First-principles data

hybrid DFT (HSE06) gives RbSn2Br5 (I4/mcm) an electronic dielectric constant of 4.52, a refractive index n of 2.13, a Δn of 0.274, a sub-gap reflectivity R of 0.130 and an αe of 32.9 Å³ per formula unit. r2SCAN+U predicts that Sr3V2O6 (P-1) has a single-axis rms displacement u_rms (Sr, 298 K) of 0.077 Å, a single-axis rms displacement u_rms (V, 298 K) of 0.071 Å and a single-axis rms displacement u_rms (O, 298 K) of 0.088 Å.